Calculations on tetragonal AlNi2Mo (P4/mmm) with r2SCAN+rVV10 yield an average DOS within approximately ±0.2 eV of the Fermi level of 0.834 states/eV per atom and an avg. Fermi velocity vF of 3.551 10⁵ m/s.